compound, space group, theory, net spin moment [μB/atom]
KTlCl4, I41/a, r2SCAN, 0.00